DFT results

| crystal | space group | functional | magnetization M [Bohr magnetons per atom] |
|---|---|---|---|
| Si24PoSe47 | P1 | rev-vdW-DF2 | 0.00 |